r2SCAN + Landauer transport gives tantalum at a Σ19 [11̄0](116) symmetrical tilt grain boundary in body-centered cubic molybdenum (substitutional solute on the Mo site, 3.27 atoms nm⁻²) (remark: this method missed its lab check on pure metals' clean boundaries; may not be converged) an excess specific resistance relative to the clean boundary of -0.127 fΩ m², an ASR (area-specific resistance) of 0.724 fΩ m², a mean electron reflection probability of 47.3 % and an areal Landauer conductance of 0.6533 ×10¹⁵ S/m². r2SCAN + Landauer transport gives Cl substituting for Mo at the (112)[1-10] symmetric tilt grain boundary in C11b MoSi2 (2.44 solute atoms per nm²) (remark: this method missed its lab check on pure metals' clean boundaries; may not be converged; sensitive to the cell, as the crystal has few channels) an excess specific resistance relative to the clean boundary of -1.4 fΩ m², an ASR (area-specific resistance) of 13.5 fΩ m², a mean electron reflection probability of 63.6 % and an areal Landauer conductance of 0.04720 ×10¹⁵ S/m².